Computed values

| Compound | System | Functional | Remark | Result |
|---|---|---|---|---|
| Lu+Nb co-substituted HfO<sub>2</sub> with the tetragonal P42/nmc structure (cation-site fractions: 12.5% Lu, 12.5% Nb) | stress-free, one quasi-random Hf24Lu4Nb4O64 cell | LDA | the same calculation in r2SCAN+rVV10 missed its lab check | ⟨ε^S⟩, static relative permittivity 38.0; smallest principal value of ε<sub>r</sub>^S (static) 23.2; middle eigenvalue of the static dielectric tensor at fixed strain 42.5; largest principal static relative permittivity ε^S 48.1 |
| gas-phase reaction InMe2(dmp) + NH3 → InMe(NH2)(dmp) + CH4 | dmp: 3-dimethylaminopropyl | CCSD(T)//PBE0-D3(BJ) | not checked against measurements; the barrier from the reactants' complex may be much higher | single-step enthalpy barrier at 298 K from separated reactants 102.8 kJ/mol |
| a-SiO<sub>2</sub> slab carrying 1.4 free OH per nm² of surface | etch step (*O)3Si(OH) + HF(g) + H2O(g) → (*O)3SiF + H2O(g) + H2O(g) (HF replacing OH, with H2O as the proton's relay), at the Si that starts bonded to O at 1.62, O at 1.64, O at 1.64 and O at 1.66 Å, whose 1.62 Å bond breaks, 1.45 nm² cell | r2SCAN+rVV10 | one patch of a glass that a learned potential made; one site of one small amorphous model; other bonds change too; the surface is metastable, as it has a lower form | change in zero-point energy from the separated reactants to the transition state 0.18 eV; zero-point contribution to ΔE<sub>rxn</sub> from separated reactants to separated products 0.03 eV |
| isolated Ru adatom on Rh(111) | - | transition-state theory on r2SCAN+rVV10 with PBEsol's prefactor | this method missed its lab check on barriers; functionals disagree on its spin; the slab's magnetism may be an artefact | hopping rate per path in the easiest direction at 25 °C 1.2e+10 s⁻¹; hopping rate per path in the easiest direction at 100 °C 3.5e+10 s⁻¹; hopping rate per path in the easiest direction at 250 °C 1.2e+11 s⁻¹ |